According to hybrid DFT (HSE06), a neutral vacant selenium site (VSe) (site 4 of 4) in SnGe4SSe4 (space group No. 8) (30-atom cell, from the pure elements) (remark: doubtful: it includes the strain energy of another functional's geometry) has an energy of formation of 1.57 eV.

At the DFT-PBEsol level, a neutral vacant lanthanum site (VLa) in AlFeLa2O6 (space group No. 87) (40-atom cell, from the pure elements) (remark: not the ground state; doubtful) shows an energy of formation of 8.37 eV.

According to PET-MAD-S 1.6 (machine-learned potential), neutral antisite tin on the sulfur sublattice (SnS) (site 3 of 3) in SnPb4S3Se2 (space group No. 44) (30-atom cell, from the pure elements) has an energy of formation of 2.71 eV.

At the DFT (r2SCAN) level, the neutral carbon interstitial (C_i) in CuPt5 (space group No. 123) (24-atom cell, Pt-rich) shows an energy of formation of 1.88 eV.

At the PET-OMAD-S (machine-learned potential) level, a neutral Pd vacancy in SrPdSn3 (space group I4mm) (25-atom cell, from the pure elements) shows an energy of formation of 1.46 eV.

At the DFT-PBEsol level, the neutral carbon interstitial (C_i) in NiPdCo2 (space group No. 187) (36-atom cell, from the pure elements) shows an energy of formation of 0.37 eV.

According to r2SCAN+SOC, the neutral calcium self-interstitial (Ca_i) in CaSb (space group No. 189) (36-atom cell, Sb-rich) (remark: doubtful: it includes the strain energy of another functional's geometry) has an energy of formation of 1.25 eV.

According to optB88-vdW, a neutral vacant bismuth site (VBi) (site 1 of 3) in Bi2S3 (space group No. 2) (30-atom cell, Bi-rich) (remark: doubtful: it includes the strain energy of another functional's geometry) has an energy of formation of 2.90 eV.

At the hybrid DFT (HSE06) level, neutral antisite selenium on the tellurium sublattice (SeTe) in HgCd3Se3Te (space group No. 156) (32-atom cell, from the pure elements) (remark: doubtful: it includes the strain energy of another functional's geometry) shows an energy of formation of -0.25 eV.

According to hybrid DFT (HSE06), a neutral vacant barium site (VBa) (site 3 of 3) in Bi2Ba4O (space group No. 11) (28-atom cell, from the pure elements) (remark: doubtful: it includes the strain energy of another functional's geometry) has an energy of formation of 3.75 eV.

At the hybrid DFT (HSE06) level, a neutral vacant lanthanum site (VLa) in RhLaSiN (space group No. 129) (32-atom cell, from the pure elements) (remark: doubtful: it includes the strain energy of another functional's geometry) shows an energy of formation of 4.69 eV.

According to PET-OMat-S (machine-learned potential), the neutral potassium self-interstitial (K_i) in ZnKRbGe (space group No. 38) (32-atom cell, from the pure elements) has an energy of formation of 1.27 eV.

At the SCAN level, a neutral vacant aluminum site (VAl) in NbAlO4 (space group No. 216) (24-atom cell, from the pure elements) (remark: doubtful: it includes the strain energy of another functional's geometry) shows an energy of formation of 15.70 eV.

According to optPBE-vdW, a neutral vacant copper site (VCu) in CuBa2F6 (space group No. 64) (36-atom cell, from the pure elements) (remark: doubtful: it includes the strain energy of another functional's geometry) has an energy of formation of 3.39 eV.

At the r2SCAN+rVV10 level, a neutral vacant tellurium site (VTe) (site 5 of 5) in Zn3Cd2Te5 (space group No. 8) (30-atom cell, from the pure elements) (remark: doubtful: it includes the strain energy of another functional's geometry) shows an energy of formation of 2.91 eV.

At the DFT (r2SCAN) level, a neutral V vacancy in Ta5VC3 (space group P3m1) (36-atom cell, from the pure elements) shows an energy of formation of 4.72 eV.

At the PET-OMAD-S (machine-learned potential) level, a neutral vacant arsenic site (VAs) in RuAsO4 (space group No. 109) (24-atom cell, from the pure elements) shows an energy of formation of 2.84 eV.

According to hybrid DFT (HSE06), a neutral Si interstitial in Ba5Ga5Si (space group P-6m2) (33-atom cell, from the pure elements) (remark: doubtful: it includes the strain energy of another functional's geometry) has an energy of formation of 0.49 eV.

At the AM05 level, a neutral Te vacancy (next to 3 La, 2 Sc and 1 Y) in La3Y2ScTe6 (space group C2/m) (36-atom cell, from the pure elements) (remark: doubtful: it includes the strain energy of another functional's geometry) shows an energy of formation of 4.02 eV.

At the SevenNet-l3i5 (machine-learned potential) level, a neutral vacant oxygen site (VO) (next to 3 Cd, 1 Mg and 2 Zn) in ZnCd2MgO4 (space group No. 10) (32-atom cell, from the pure elements) shows an energy of formation of 2.90 eV.

According to hybrid DFT (HSE06), the neutral cadmium self-interstitial (Cd_i) in CdKCs2F6 (space group No. 12) (30-atom cell, from the pure elements) (remark: doubtful: it includes the strain energy of another functional's geometry) has an energy of formation of -5.81 eV.

According to DFT (r2SCAN), a neutral vacant molybdenum site (VMo) (next to 3 S and 3 Se) in ReMo3S4Se4 (space group No. 44) (24-atom cell, from the pure elements) (remark: doubtful: it includes the strain energy of another functional's geometry) has an energy of formation of 5.45 eV.

According to DFT (r2SCAN), neutral antisite mercury on the tellurium sublattice (HgTe) (site 3 of 6) in Hg5CdTe6 (space group No. 156) (36-atom cell, from the pure elements) (remark: doubtful) has an energy of formation of 1.69 eV.

According to DFT-PBEsol, a neutral vacant magnesium site (VMg) (12-fold site) in Pd4MgAs2 (space group No. 1) (28-atom cell, from the pure elements) has an energy of formation of 2.00 eV.